Calculated properties

Crystal, Space group, Case, Method, Remark, "Distance from the Au atom to its nearest neighbour, N (charge -1) [Å]", Displacement of the Au atom from the lattice site (charge -1) [Å], "Distance from the Au atom to its nearest neighbour, N (charge -2) [Å]", Displacement of the Au atom from the lattice site (charge -2) [Å], "Distance from the Au atom to its nearest neighbour, N (charge -3) [Å]", Displacement of the Au atom from the lattice site (charge -3) [Å]
Si2CN4 (silicon carbodiimide nitride), Aea2, gold replacing silicon, DFT-HSE06, this charge state isn't settled, 1.99, 0.57, 2.02, 0.74, 2.04, 1.10